Computed values

[r2SCAN-D4//ωB97X-D3(BJ)] the gas-phase dissociative electron attachment e⁻ + GeMe(SiH3) → GeMe⁻ + SiH3 (remark: not checked against measurements): 0 K thermochemical threshold energy = 1.30 eV